First-principles data

Formula	Symmetry	System	Functional	Remark	Log10 of the permeability in atoms/(m s) (100 °C)	Log10 of the permeability in atoms/(m s) (400 °C)	Log10 of the permeability in atoms/(m s) (800 °C)
NbAl3 (niobium trialuminide)	I4/mmm, tetragonal	interstitial Cl diffusion, parallel to the (001) plane, where diffusion is fastest, p(Cl2) = 1 bar, dilute limit, compound formation neglected	PBEsol + harmonic transition-state theory on rescaled r2SCAN geometries and vibrations	not checked against measurements	-55.8	-23.0	-7.7